DFT results

C1 Li2 N2 (I4/mmm), substitutional phosphorus impurity at the nitrogen site
functional: DD-RSH-CAM
(0/+) charge transition level above the VBM: 1.78 eV
(0/+) charge transition level below the CBM: 5.12 eV

h-BN (P63/mmc), B on N's site next to Be on B's site
functional: HSE
remark: B_N–Be_B(+3) may not be converged; shallow levels aren't counted
highest stable charge state q$_{max}$: 3 e

Ca3 O7 Zr2 (Cmcm), (511) slab, terminated by 5 O over 2 O, from the bulk band edges
functional: r²SCAN
EA: 2.0 eV

monoclinic HfO2 (P21/c), vacancy of Hf next to a vacancy of O
functional: HSE
remark: v_Hf(-4) may not be converged
pair binding energy for E$_{F}$ = E$_{v}$ + E$_{g}$/2 (isolated defects minus complex): 3.44 eV

BaCu2O2 (I41/amd), (100) surface, ending in half a plane of Cu over BaCuO2
functional: r²SCAN
energy of the lowest unoccupied surface state below the CBM: 0.23 eV
half the trace of the surface stress tensor (tensile positive): 1.1 N/m

H3 O8 V1 Y3 (P2$_{1}$/m), (001) slab, terminated by 2 O over 3 H, from the bulk band edges
functional: r2SCAN+U
EA: 1.8 eV

Ba1 Mn2 O6 Sr1 (P6$_{3}$/mmc), (10$\bar{1}$2) slab, terminated by a half layer of O over Mn, from the bulk band edges
functional: r2SCAN+U
ionisation energy: 6.2 eV

Ba1 O7 S2 (P$\bar{1}$), (101) slab, terminated by O over O
functional: r²SCAN
γ$_{surf}$: 0.2 J/m^2

LiBO2 (I-42d), Be on B's site
functional: r2SCAN with HSE06 band edges
(−/0) charge transition level above the VBM: 1.97 eV
(−/0) charge transition level below the CBM: 7.24 eV

Ag1 Cr1 F6 (P$\bar{1}$)
functional: r2SCAN+U+rVV10
μ_0M_s: 0.12 T

chalcopyrite BeSiAs$_{2}$ (I$\bar{4}$2d), (001) slab, terminated by a half layer of As over BeSi
functional: r²SCAN
γ$_{surf}$: 1.3 J/m^2

Nb2 O8 Zn1 Zr1 (P2), substitutional lithium impurity at the zinc site, in the growth environment that most promotes this defect
functional: r2SCAN with HSE06 band edges
E$_{form}$ at the VBM (q = +2): 0.71 eV
E$_{form}$ at the VBM (q = 0): 1.82 eV
E$_{form}$ at the VBM (q = -1): 2.76 eV

Al2 Ca1 F2 O8 Sr5 (Fmm2), substitutional silicon impurity at the aluminum site
functional: r2SCAN with HSE06 band edges
number of unpaired electrons in the +1 charge state: 0.00
number of unpaired electrons in the 0 charge state: 1
number of unpaired electrons in the -1 charge state: 0.00

YHfRu2 (P4/mmm), (100) surface, ending in half a plane of Ru over YHf
functional: r²SCAN
vacuum work function: 3.8 eV

beta-Ga2O3 (C2/m), C on O's site next to Li on Ga's site
functional: r²SCAN
pair binding energy for C$_{\mathrm{O}}^{••••}$ + Li$_{\mathrm{Ga}}$′′ -> (C$_{\mathrm{O}}$-Li$_{\mathrm{Ga}}$)$^{••}$ (isolated defects minus complex): 4.60 eV

Ge2 Lu2 O7 (P$\bar{1}$), oxygen interstitial, in the growth environment that most promotes this defect
functional: r2SCAN with HSE06 band edges
remark: further charges may be stable
defect formation energy at mid-gap: 0.30 eV